DFT results

| Compound | Symmetry | System | Method | Electrons' deformation potential [eV] |
|---|---|---|---|---|
| BaPdS2 | Cmcm, orthorhombic | - | strained cells' levels (r²SCAN, without spin-orbit coupling) | 3.0 |
| GePoO4 | I4_1/a, tetragonal | temperature: 900, bands: hse06, carriers: electrons, doping: 19 | strained cells' levels (r²SCAN, without spin-orbit coupling) | 7.8 |